DFT results

DFT-r2SCAN gives Co3Ni (space group P63/mmc) (-2.4% uniaxial strain along [1-100]) a D(E) averaged from about 0.2 eV below to about 0.2 eV above EF of 0.557 states/eV per atom, a spin polarization P close to the Fermi level of -55.85 % and a largest atomic spin magnetic moment of 1.841 μB.